Crystal & Symmetry & Functional & V/N [Å³ per atom] \\
\hline
1T-hafnium disulphide & P$\bar{3}$m1 & r2SCAN+D4 & 22.8 \\